DFT results

SOGGA11 run on monoclinic Cd3HgSe3Te (Cm, monoclinic) finished: volume = 34 Å³/atom
DFT (r2SCAN) run on PtTiCuAl3 (Pmm2) finished: volume = 17 Å³/atom